DFT results

formula & case & functional & remark & min. nonbonded d(C···H), C in adsorbate, H in surface [Å] \\
\hline
MgCp2 adsorbed on 4H-SiC(0001), with one H on each top Si atom & molecular adsorption, coverage 1.02 nm⁻² & r2SCAN+rVV10 & - & 2.77 \\
SiHMe3 adsorbed on hydroxylated rutile SnO2(110), with 4.7 terminal OH and 4.7 bridging OH per nm² & molecular adsorption, coverage 0.78 nm⁻² & r2SCAN+rVV10 & at best metastable, as a reacted form is lower in r2SCAN+rVV10 & 2.63 \\